Crystal & Space group & Case & Functional & Surface energy γ [J/m²] \\
\hline
AgF2Li & #31 & (100) surface, 6.3 Å thick & PET-MAD-S 1.6 (machine-learned potential) & 0.4 \\